Computed values

Within PET-MAD-S 1.6 (machine-learned potential), Cs₂I₆InLi in P4/mmm (remark: without LO-TO splitting) is found to have a highest zone-center phonon frequency of 189 cm⁻¹.
Within PET-OMat-S (machine-learned potential), L10 FeNi in P4/mmm (uniaxial strain ∥ [001]: +1.5%, transverse dimensions constant) is found to have an energy relative to the unstrained cell of 2.182 meV/atom and a uniaxial stress, positive in tension of 4.112 GPa.